DFT results

Q: What does HSE06@PBE give for ordered AlAs0.5Sb0.5 (space group P-4m2, No. 115) (P-4m2-ordered)?
A: The calculated band gap is 1.3 eV.